4H-SiC (P63mc), N on C's site next to P on C's site, 4H polytype, charge +1, spin 1/2, on the hexagonal site of C and the hexagonal site of C, about C1 symmetry, nucleus: Si with 3 C at 1.86 to 1.87 Å and 1 N at 1.88 Å, 3.14 Å from the atom with the most spin by DD-PBE0 on HSE06 geometries (remark: sensitive to the k-mesh) => spin density integrated over the atom's Voronoi cell 0.021 electrons
wurtzite AlN (P63mc), nitrogen-site germanium (Ge_N), net spin 1 μB at charge +4 and 2 μB at charge +3 by DFT-HSE06 (remark: one charge is never the lowest (negative U); an unsure charge correction) => mass-weighted atomic displacement between the relaxed +4 and +3 charge states 5.28 amu^½ Å, max. atomic displacement, +4/+3 0.55 Å
clean Ge(001) 2×1, neutral P atom on Ge's site, 1.28 nm² cell by r²SCAN+rVV10 => average P-host bond distance d_avg (surface atomic layer) 2.38 Å, bond length averaged over all bonds from a second-atomic-layer P atom to the host lattice 2.42 Å, mean length of the P atom's bonds to the host (in the third atomic layer (between the dimer rows)) 2.44 Å, mean length of the P atom's bonds to the host (in the third atomic layer (under a dimer row)) 2.38 Å, mean length of the P atom's bonds to the host (in the fourth atomic layer (between the dimer rows)) 2.44 Å, mean length of the P atom's bonds to the host (in the fourth atomic layer (under a dimer row)) 2.39 Å
fcc Cu Σ9 (221)[1-10] symmetrical tilt grain boundary with S impurity, substituting for Cu 3.4 Å from the boundary plane, one solute atom per 0.77 nm² by DFT-r2SCAN (remark: this method missed its lab check) => impurity segregation energy with respect to the substitutional position in bulk Cu (negative = attractive) 0.00 eV
hexagonal La2O3, vacancy–hydrogen complex (V_O–H_i), charge -2, spin 3/2, on the O site with 4 La at a mean 2.39 Å, about C3v symmetry, nucleus: La with 6 O at 2.41 to 2.78 Å, with the most spin by PBEsol on HSE06 geometries (remark: the ground state is unsure) => spin density integrated over the atom's Voronoi cell 0.424 electrons
tellurantimony (Sb2Te3), arsenic in an interstitial position (As_i) by DD-RSH-CAM (remark: a further charge may be stable; a lower state may be missing; this method missed its lab check) => most positive stable charge state 0.00 e, lowest thermodynamically stable charge state -1 e
the gas-phase ion-pair formation e⁻ + SbH2Br → SbHBr⁺ + H⁻ + e⁻ by CCSD(T)//ωB97X-D3(BJ) (remark: not checked against measurements) => thermochemical reaction threshold ΔE(0 K) 10.24 eV
SiO2 on Si(001) (model 2), O atom (bonded to 2 Si at 1.61 to 1.65 Å with an angle of 149°; 3.4 Å from the defect's centre; 0.6 Å into the amorphous SiO2 from the interface) at a Si dangling bond (backed by three Si, a centre of the Pb family) (charge -1; 0.9 Å into the Si from the interface) in a stack by HSE06 ΔSCF (remark: atoms' shifts narrowly missed their lab check; one small model of the interface) => O 1s chemical shift from the average binding energy in the bulk-like region of the amorphous SiO2 in the absence of the defect -1.70 eV
vacancy-compensated Ga-doped Pca2₁ Hf0.5Zr0.5O2, Ga on 6.25% of cation sites and vacancies on 1.56% of O sites, (001) film at +1% biaxial strain, one quasi-random Hf15Zr15Ga2O63 cell, single domain, axis 1 the long one and 3 along the polarization as counted from fluorite by r²SCAN+rVV10 (remark: not checked against measurements) => second-order elastic constant C44 75 GPa, second-order elastic constant C55 61 GPa, second-order elastic constant C66 96 GPa
Zr5Al4 (P63/mcm), r2SCAN structure by PBEsol + Boltzmann transport with a constant mean free path (remark: the same calculation in r2SCAN missed its lab check; so anisotropic that a polycrystal's value can lie far from the mean) => ordinary Hall coefficient R_0 at 295 K in a weak field parallel to a (negative for electron-like carriers) -0.693 ×10⁻¹⁰ m³/C, initial slope dρ_H/dB of the ordinary Hall resistivity at 295 K for B ∥ c (negative if electron-like) 11.7 ×10⁻¹⁰ m³/C, low-field ordinary Hall constant at 295 K, averaged over field directions (positive if hole-like) 3.43 ×10⁻¹⁰ m³/C
hexagonal GaN, arsenic–vacancy complex (As_N–V_N), in its lowest form at each charge by DFT-r2SCAN (remark: not checked against measurements) => relaxation volume for q = -1, E_F at the VBM 15.2 Å3, relaxation volume ΔV_rel of the -1 charge state, Fermi energy at the conduction band edge 9.5 Å3, slope of defect formation energy vs. (001) biaxial tensile strain, charge state -1, Fermi level at VBM -195 meV/%, strain derivative of the defect formation energy for uniaxial stress along [100] (tensile strain positive), charge state -1, E_F at the VBM, minimum over defect orientations -115 meV/%, max. dE_f/dε over orientations (uniaxial stress ∥ [100], tensile ε > 0, q = -1, E_F = E_VBM) 33 meV/%
bare Co(0001) surface, ordered monolayer of the phosphonic acid C8H19O3P (R-PO(OH)2 → RPO3H* + ½ H2, R = octyl), 3.17 molecules per nm², 1 per cell by optB88-vdW on rev-vdW-DF2 geometries (remark: not checked against measurements) => ΔE_rxn per molecule (vs uncoated surface + gas, negative if favourable) -2.59 eV